Simulation summary

At the transition-state theory on rev-vdW-DF2//r2SCAN+rVV10 level, the reaction SiCl4 → SiCl3* + Cl* (dissociative adsorption) on bare α-Al2O3(0001) (lateral cell size 1.37 nm²) (remark: r2SCAN+rVV10 missed its lab check on barriers) shows a log10(k/s⁻¹) from the adsorbed state at 300 °C of 6.6 and a log10(k/s⁻¹) from the adsorbed state at 400 °C of 7.4.